## CsCaP (P4/nmm)
optB88-vdW results
calculated E<sub>gap</sub>: 1.8 eV

## PdCuZn<sub>2</sub> (Fm-3m), lattice parameters set to PdCuAl<sub>2</sub> values
HSE06 results
calculated E<sub>gap</sub>: 0.0 eV

## cubic CdF<sub>2</sub>, -2.25% axial strain along [111] at fixed cross-section
evGW@r2SCAN results
calculated E<sub>gap</sub>: 7.0 eV
experiment: unstrained CdF2 (Fm-3m): band gap = 8.0 eV (approximate value)

## ilmenite-type LiNbO<sub>3</sub>
PBEsol results
calculated E<sub>gap</sub>: 3.9 eV
experiment: LiNbO3 (R3c): band gap = 4.0 eV (approximate value)

## Mg<sub>2</sub>CdHgTe<sub>4</sub> (P3m1), (0001) plane strained biaxially by +1%
TASK results
calculated E<sub>gap</sub>: 1.3 eV

## Co<sub>3</sub>IrNi (Cm)
HSE06 results
calculated E<sub>gap</sub>: 0.0 eV

## W<sub>4</sub>Mo (Fmmm)
HSE06 results
calculated E<sub>gap</sub>: 0.0 eV

## HfZrSSe<sub>3</sub> (P1)
mTASK results
calculated E<sub>gap</sub>: 1.4 eV